DFT results

Q: What does PBEsol+D3(BJ) give for CsNaZnO₂ [C2/c, No. 15]?
A: The m_e* is 0.31 m_0.

Q: What does GGA-PBEsol give for CsTaOBr₃Cl [P1, No. 1] (remark: doubtful)?
A: The m_e* is 1.43 m_0.

Q: What does HSE give for CaZnSe2 [R-3m]?
A: The m_e* is 0.32 m_0.

Task: estimate the r²SCAN+D3(BJ)-ATM result for Rb₃Li₂I₅ [Immm, No. 71].
Answer: m_e* 0.31 m_0

Task: estimate the GGA-PBEsol result for MgHgS₂ [P3m1, No. 156].
Answer: m_e* 0.10 m_0

Q: What does r²SCAN give for RbLi₇O₄ [P-43m, No. 215]?
A: The m_e* is 0.61 m_0.

Task: estimate the GGA-PBEsol result for K4Na2Li2TeSe3 [Fmm2].
Answer: m_e* 0.24 m_0

Task: estimate the WC result for AgSnCl₃ [P1, No. 1].
Answer: m_e* 1.02 m_0

Q: What does mBEEF give for SrPb2SnTe4 [P4/mmm]?
A: The m_e* is 0.14 m_0.

Q: What does GGA-PBEsol give for NaLiH₂S₂ [C2, No. 5]?
A: The m_e* is 0.44 m_0.

Q: What does GGA-PBEsol give for SrLuAuSTe₂ [Cmcm, No. 63]?
A: The m_e* is 0.63 m_0.

Task: estimate the WC result for Mg2Hg4Se3S3 [P1].
Answer: m_e* 0.06 m_0

Task: estimate the LDA result for AgCuZnSiSe₄ [I-4, No. 82] (remark: doubtful: the gap is so narrow that the bands may be inverted).
Answer: m_e* 0.06 m_0

Q: What does GGA-PBEsol give for KNaGe₂H₆ [Pm, No. 6]?
A: The m_e* is 0.38 m_0.

Q: What does GGA-PBEsol give for Na2Li2TiO4 [C2/m] (remark: doubtful)?
A: The m_e* is 1.76 m_0.

Q: What does EV93 give for BaSrIn₄O₈ [P-31m, No. 162]?
A: The m_e* is 0.33 m_0.

Task: estimate the r²SCAN result for PbCdSTe [R3m, No. 160].
Answer: m_e* 0.17 m_0

Task: estimate the AK13 result for Rb₂Ca₂SbBi [P4mm, No. 99] (remark: doubtful).
Answer: m_e* 2.36 m_0

Q: What does r²SCAN give for La₄Se₅S [Pm, No. 6]?
A: The m_e* is 0.54 m_0.

Q: What does r²SCAN give for In₂SnO₅ [Cmcm, No. 63]?
A: The m_e* is 0.23 m_0.

Task: estimate the TM result for CsLiCdSe₂ [I-4m2, No. 119].
Answer: m_e* 0.21 m_0

Task: estimate the r²SCAN+D3(BJ) result for Au₂BrI [P4₂cm, No. 101].
Answer: m_e* 0.50 m_0

Task: estimate the LDA result for MgHe2TiF6 [Fm-3m] (remark: doubtful).
Answer: m_e* 4.96 m_0

Task: estimate the r²SCAN result for ZnScInSSe₃ [P1, No. 1].
Answer: m_e* 0.82 m_0

Q: What does r²SCAN give for Pb₂SiS₄ [P2₁/m, No. 11]?
A: The m_e* is 0.39 m_0.

Q: What does r²SCAN+D4+SOC give for Sb₃GaP₄ [P3m1, No. 156] (remark: doubtful: the gap is so narrow that the bands may be inverted)?
A: The m_e* is 0.44 m_0.

Task: estimate the GGA-PBEsol result for LaRhTe [F-43m, No. 216].
Answer: m_e* 0.31 m_0

Task: estimate the GGA-PBEsol result for LaSi₂NbO₈ [I-4, No. 82] (remark: doubtful).
Answer: m_e* 3.57 m_0

Task: estimate the PBEsol+SOC result for SrAl2S4 [I422].
Answer: m_e* 0.45 m_0

Q: What does GGA-PBEsol give for CaTlInBrCl₃ [Cm, No. 8]?
A: The m_e* is 0.61 m_0.

Task: estimate the MGGAC result for K2MgTe2 [Ibam].
Answer: m_e* 0.29 m_0

Task: estimate the r²SCAN+D3(BJ) result for Ga₄SeS₃ [Cm, No. 8].
Answer: m_e* 0.24 m_0